Ge on Hf's site near the interface of monoclinic HfO2(001) on amorphous SiO2 (0.5 Å into the monoclinic HfO2 from interface 2, at a site bonded to 7 O) was studied in HISS (remark: one site in one model; the same calculation in HSE06 missed its lab check), where its trap energy above the monoclinic HfO2 valence band, 0/-2 transition equals 4.88 eV.